Computed values

crystal; case; theory; remark; initial-state adsorption energy E_ads (negative values indicate binding) [eV]; energy of reaction, separated reactants to product [eV]; reaction energy from the separated reactants to the product, at the best site found [eV]
bare α-quartz SiO2(0001), closed by siloxane bridges; "etch step (*O)2SiF2 + H2O(g) → (*O)SiF2(OH) + *OH (H2O breaking the Si-O back bond; once the site has reacted with 2 HF), 1.44 nm² cell"; HSE06-D3(BJ)//r²SCAN+rVV10; not checked against measurements; -0.27; -0.09; -0.25